Simulation summary

r2SCAN+rVV10 run on rhombohedral LiOsO3 (space group R-3c), (11-20)-oriented surface, film thickness 5.1 Å finished: electron work function = 5.12 eV